formula & symmetry & case & functional & total energy per atom referenced to zero strain [meV/atom] & stress along the uniaxial loading direction (positive for tension) [GPa] \\
\hline
Y2ZnIn & P4/mmm & +2.4% uniaxial strain along [001], other dimensions held & MACE-MPA-0 (machine-learned potential) & 3.299 & 1.730 \\
BaCaAs2 & P-6m2 & +2% uniaxial strain along [1-100] & PBEsol & 2.108 & 1.149 \\